Calculated properties

The (010) surface of GaNbO4 in C2/m was studied in r2SCAN+rVV10, where its surface energy equals 1.06 J/m2.